crystal, symmetry, system, functional, calculated min. direct gap [eV], E(ε) − E(0) [meV/atom], mean in-plane stress σ_∥ (positive = tensile) [GPa]
In2Ga2Se3Te, Cm, "+2% biaxial strain in the (100) plane, other dimensions held", HSE06+D3(BJ), 0.848, 7.193, 2.038